Compound, Case, Functional, Remark, Initial-state O 1s binding-energy shift (relative to its element's mean in the defect-free film) [eV], Initial-state O 1s binding-energy shift (relative to the same atom without the defect) [eV]
"InGaZnO₄ (amorphous, low density, 5.24 g/cm³)", "O atom (bonded to 1 In and 2 Ga; 3.06 Å from the defect) at an O vacancy holding one H (charge +1; as H on metal; the missing O was bonded to 2 Ga and 1 Zn; nearest metals Ga at 1.8 Å, Ga at 2.1 Å, Zn at 2.7 Å, In at 3.6 Å and In at 3.9 Å)", r²SCAN, "not checked against measurements; a learned potential made the glass; without the cell's charged background, about 0.2 eV higher per unit of positive charge; with the core hole its sign may differ", 0.10, -0.09